TiP4O12 (C2/c) by r2SCAN with spin–orbit coupling => valence-band spin splitting 0.00 meV, α (VB spin splitting) 0.00 eV Å, spin splitting Δ$_{CB}$ 0.00 meV, spin-splitting coefficient α for conduction electrons 0.00 eV Å
Cs$_2$SbHCl$_6$ (#8) by r2SCAN with spin–orbit coupling => valence-band spin splitting 8 meV, spin splitting Δ$_{CB}$ 11 meV, spin-splitting coefficient α for conduction electrons 0.14 eV Å